First-principles data

compound; symmetry; system; theory; surface energy per unit area [J m-2]
Au5Ag4; I4/mmm; (100) surface, 17.3 Å film; r2SCAN+D4; 1.39